Computed values

formula	symmetry	system	theory	remark	formation enthalpy [eV]
Sn4Si4CGe7	Pm	neutral Ge vacancy (site 2 of 7), 32-atom cell, from the pure elements	HSE06	doubtful: it includes the strain energy of another functional's geometry	2.98